Simulation summary

Fe3Ir5 [Cmmm] by r2SCAN meta-GGA → density 17.27 g/cm³, energy above competing phases 40 meV/atom, cohesive energy 6.30 eV/atom, states at Fermi level 0.82 per eV per atom
PrTlTe4 [No. 125] by r2SCANh → density 6.71 g/cm³, energy above competing phases -5 meV/atom
Sn2As2Te5 [No. 164] by r2SCAN+rVV10 → density 6.39 g/cm³, energy above competing phases 31 meV/atom, cohesive energy 2.92 eV/atom
Ir4Mg7La3 [No. 12] by r2SCAN meta-GGA → density 7.48 g/cm³, energy above competing phases 35 meV/atom, cohesive energy 4.22 eV/atom, states at Fermi level 0.40 per eV per atom
Ti6Nb17MoO36 [P1] by r2SCAN meta-GGA → density 5.39 g/cm³, energy above competing phases 7 meV/atom, cohesive energy 6.85 eV/atom
Al32B [No. 221], without spin polarization by r2SCAN meta-GGA → density 2.78 g/cm³, states at Fermi level 0.363 per eV per atom
In2Zn3Te6 [No. 5] by r2SCAN+rVV10 → density 5.70 g/cm³, energy above competing phases 10 meV/atom, cohesive energy 2.79 eV/atom
UH2Br2 [No. 12] by r2SCAN+rVV10 → density 7.40 g/cm³, energy above competing phases 43 meV/atom, cohesive energy 3.78 eV/atom
C4N6 [No. 64] by r2SCAN meta-GGA → density 1.49 g/cm³, energy above competing phases 716 meV/atom, cohesive energy 5.21 eV/atom
Hf4C2O [No. 12] by r2SCAN meta-GGA → density 12.89 g/cm³, energy above competing phases 77 meV/atom, cohesive energy 7.62 eV/atom, states at Fermi level 0.34 per eV per atom
Sr2CaReO6 [P21/c] by r2SCAN meta-GGA → density 6.01 g/cm³, energy above competing phases -19 meV/atom, cohesive energy 5.78 eV/atom, states at Fermi level 0.12 per eV per atom
InAg2BSe4 [No. 82] by r2SCAN+rVV10 → density 5.90 g/cm³, energy above competing phases 29 meV/atom, cohesive energy 3.57 eV/atom
Sc4GeTe3 [No. 221] by r2SCAN+rVV10 → density 5.49 g/cm³, energy above competing phases 87 meV/atom, cohesive energy 4.77 eV/atom, states at Fermi level 0.42 per eV per atom
Re2CrO8 [No. 164] by r2SCAN meta-GGA → density 5.46 g/cm³, energy above competing phases 75 meV/atom, cohesive energy 5.57 eV/atom, states at Fermi level 0.21 per eV per atom
Ce6YO12 [R-3] by r2SCAN meta-GGA → density 6.42 g/cm³, energy above competing phases 2 meV/atom, cohesive energy 7.03 eV/atom
cadmium carbodiimide [No. 166] by r2SCAN meta-GGA → density 4.79 g/cm³, energy above competing phases -13 meV/atom, cohesive energy 4.59 eV/atom
Sc3Se2S [Immm] by r2SCAN meta-GGA → density 4.60 g/cm³, energy above competing phases 47 meV/atom, cohesive energy 5.26 eV/atom, states at Fermi level 0.50 per eV per atom
Hf8C2O [C2/m] by r2SCAN meta-GGA → density 12.81 g/cm³, energy above competing phases 84 meV/atom, cohesive energy 7.15 eV/atom, states at Fermi level 0.37 per eV per atom
ScTi2O5 [Cc] by r2SCAN+U → density 4.07 g/cm³, energy above competing phases 18 meV/atom
IrMg6 [No. 63] by DFT (PBEsol) → density 3.99 g/cm³, energy above competing phases 34 meV/atom, states at Fermi level 0.47 per eV per atom
Sn2ZrO6 [No. 60] by r2SCAN meta-GGA → density 6.48 g/cm³, energy above competing phases 31 meV/atom, cohesive energy 5.71 eV/atom
VCuO3 [No. 15] by r2SCAN meta-GGA → density 4.12 g/cm³, energy above competing phases 0 meV/atom, cohesive energy 5.33 eV/atom
Sn5Sr2Li3 [No. 72] by r2SCAN meta-GGA → density 5.04 g/cm³, energy above competing phases 30 meV/atom, cohesive energy 2.98 eV/atom, states at Fermi level 0.16 per eV per atom
FeBa15P48 [No. 1] by r2SCAN+rVV10 → density 3.78 g/cm³, energy above competing phases 64 meV/atom, cohesive energy 4.02 eV/atom
D019 Mg0.25Cd0.75 by r2SCAN meta-GGA → density 7.14 g/cm³, energy above competing phases -4 meV/atom, cohesive energy 1.29 eV/atom, states at Fermi level 0.28 per eV per atom
Rh7Ag8AsS16 [No. 8] by r2SCANh → density 5.78 g/cm³, energy above competing phases 31 meV/atom
Magnéli phase V6O11 by r2SCAN+U → density 4.65 g/cm³, energy above competing phases -1 meV/atom
antiperovskite AlLa3C by r2SCAN+rVV10 → density 5.39 g/cm³, energy above competing phases 40 meV/atom, cohesive energy 5.11 eV/atom, states at Fermi level 0.62 per eV per atom
AuNb8Ta7C16 [No. 2], without spin polarization by r2SCAN meta-GGA → density 10.99 g/cm³, cohesive energy 7.71 eV/atom, states at Fermi level 0.346 per eV per atom
aluminium tetraoxycarbide [No. 36] by r2SCAN+rVV10 → density 2.76 g/cm³, energy above competing phases 27 meV/atom, cohesive energy 6.32 eV/atom
Cs20CBi16 [No. 1], without spin polarization by r2SCAN+rVV10 → density 5.88 g/cm³, cohesive energy 2.16 eV/atom, states at Fermi level 0.337 per eV per atom
U2KO6 [No. 225] by r2SCAN meta-GGA → density 6.72 g/cm³, energy above competing phases 39 meV/atom, cohesive energy 6.42 eV/atom